CdSnS2 (R3m, rhombohedral) was studied in HSE06@PBE, where its calculated smallest direct gap equals 0.610 eV. A (11-20) slab of ordered In0.5Al0.5Sb (P3m1, trigonal) (8.9 Å film) was studied in LDA, where its calculated smallest direct gap equals 1.350 eV. Within rSCAN, Al2GaP2As (Imm2, orthorhombic) is found to have a calculated smallest direct gap of 1.896 eV. Within PBE+D3(BJ), an isolated sheet of PtS2 (platinum disulfide) (P-3m1, trigonal) (3 layers) is found to have a calculated smallest direct gap of 1.113 eV.